With PET-OMat-S (machine-learned potential), we obtain for GeC (space group R-3m) (+3% biaxial strain in the (10-10) plane, other dimensions held) a strain-induced change in total energy of 25.45 meV atom⁻¹ and an average in-plane stress (σ_xx + σ_yy)/2 (tensile > 0) of 9.993 GPa.
With HSE06, we obtain for CrGa2S4 (space group P-3m1) ((0001) in-plane biaxial strain of +0.75%) a net magnetization of 0.57 μB/atom.
Calculations on SrMgSe2 (space group R-3m) (+0.5% biaxial strain in the (0001) plane) with r2SCAN yield an atomic volume of 25.5 Å³/atom.
Calculations on W2MoS5Se (space group Cm) with HISS yield a calculated VBM–CBM gap of 1.57 eV.